Calculated properties

Formula & System & Method & Isotropic ¹⁷O hyperfine constant A$_{iso}$ [MHz] & Anisotropic part b of the ¹⁷O hyperfine interaction (A∥ = a$_{iso}$ + 2b) [MHz] & Nuclear quadrupole coupling constant of ¹⁷O [MHz] & N↑ − N↓ in the atom's Voronoi cell [electrons] \\
\hline
baddeleyite-type HfO$_2$ & Rh$_{Hf}$ defect, charge +1, spin 1, about C1 symmetry, nucleus: O with 1 Rh at 1.90 Å and 2 Hf at 2.12 Å, 1.9 Å from the atom with the most spin & DD-PBE0 on HSE06 geometries & -6.39 & -10.5 & -6.66 & 0.102 \\